Computed values

Calculations on Ba-doped SrTiO3 perovskite (4 Ba replacing Sr per 8 f.u.) (one quasi-random cell, (001) film clamped to the lattice of SrRuO3, space group P42mc) with r2SCAN+rVV10 (remark: not checked against measurements; for one orientation of the dopants) yield an effective co-ordination number of barium of 11.9, a maximum displacement d_max of Ba from its ideal site of 0.08 Å, an average Ti bond length of 1.949 Å, a shortest Ti bond length of 1.853 Å, an effective co-ordination number of titanium of 5.6 and a maximum displacement d_max of Ti from its ideal site of 0.14 Å.